Calculated properties

At the RPBE//r²SCAN+rVV10 level, the reaction O-SiH2(NEt2)* + H2O2 → O-SiH2(OOH)* + HNEt2 (co-reactant's ligand exchange; following O-H* + SiH2(NEt2)2 → O-SiH2(NEt2)* + HNEt2; the grafted Si is bonded to one O of the surface) on (101) face of α-cristobalite (SiO2) bearing 4.9 single silanols (≡Si–OH) per square nanometre (1.63 nm² supercell) (remark: not checked against measurements) shows a reactant adsorption energy (negative if bound) of -0.30 eV and an overall reaction energy at the most favourable site found (isolated reactants → isolated products) of -0.78 eV.